Sr3AsClBr2 (space group P4/mmm), +0.5% biaxial strain in the (001) plane; LAK; conduction-band effective mass 0.43 mₑ
Zn5SeTe4 (space group I-4); WC; conduction-band effective mass 0.08 mₑ